{"compound": "Be1 Ge1 N2", "space_group": "#33", "method": "r²SCAN", "maximum longitudinal piezoelectric constant e33 [C/m²]": 0.28, "piezoelectric charge coefficient d33 along the direction of its maximum [pC/N]": 0.7, "largest g33 over all crystal orientations [mV m/N]": 8.1, "maximum shear piezoelectric coefficient [pC/N]": 1.0, "dh [pC/N]": 0.1, "largest squared coupling factor of the longitudinal thickness mode [%]": 0.2}
{"compound": "B3 Cs1 O5", "space_group": "#9", "method": "r²SCAN", "maximum longitudinal piezoelectric constant e33 [C/m²]": 0.44, "piezoelectric charge coefficient d33 along the direction of its maximum [pC/N]": 25.3, "largest g33 over all crystal orientations [mV m/N]": 323.7, "maximum shear piezoelectric coefficient [pC/N]": 26.8, "dh [pC/N]": 22.5, "largest squared coupling factor of the longitudinal thickness mode [%]": 11.6}
{"compound": "B2 Bi1 O6 Sb1", "space_group": "#7", "method": "r²SCAN", "maximum longitudinal piezoelectric constant e33 [C/m²]": 1.60, "piezoelectric charge coefficient d33 along the direction of its maximum [pC/N]": 35.6, "largest g33 over all crystal orientations [mV m/N]": 245.6, "maximum shear piezoelectric coefficient [pC/N]": 55.1, "dh [pC/N]": 33.5, "largest squared coupling factor of the longitudinal thickness mode [%]": 23.8}